DFT results

We ran r2SCAN+rVV10 on a free-standing (110) film of 4 cation layers cut from rutile (P42/mnm) GeO2 (2×1 cell, with 4 HF taken up on each face per 36 Å² cell) (remark: not checked against measurements) and found that its surface stress f_xx (x along the 5.75 Å cell edge, tensile > 0) is -0.37 N/m, its surface stress component perpendicular to the 5.75 Å axis (positive in tension) is 0.32 N/m and its magnitude of the surface stress f_xy (x along the 5.75 Å cell edge) is 0.00 N/m.